DFT results

According to GGA-PBEsol, W replacing Si in 3C-SiC (neutral charge state, spin magnetic moment 2 μB) (remark: from a small supercell, whose images affect the defect strongly; the force constants are rough; sensitive to a small gap between the defect's levels) has a W–C bond-stretching stiffness for each of the 4 C atoms closest to W of 13.5 eV/Å².